Simulation summary

- hydroxylated monoclinic ZrO2(-111) surface (4.5 bridging OH/nm²), surface Zr atom (bonded to 6 O, and to O of the adsorbate; 1.7 Å below the adsorbate-free surface's top heavy atom) beside intact adsorbed acetone, adsorbed at a surface density of 0.75 × 10¹⁴ per cm²: HSE06 ΔSCF on r2SCAN+rVV10 geometries (remark: its lab check passed, but had no case like this; a bond of the surface opens; less sure for a transition metal in a compound) core-level Zr 3d5/2 binding-energy shift (relative to the substrate's own line) -0.12 eV